Simulation summary

Within r2SCAN, Fe₆TaZr₂ (R3̄m) is found to have a magnetic moment per atom of 1.3 μB/atom. Within r2SCAN, Ti4Si (Ibam) (remark: the magnetic order is undecided) is found to have a magnetic moment per atom of 0.0 μB/atom. KMgCoFe3O8 (P3) was studied in HSE06, where its magnetic moment per atom equals 0.0 μB/atom. Within r2SCAN+U, chromium antimonate (I4₁md) is found to have a magnetic moment per atom of 0.0 μB/atom.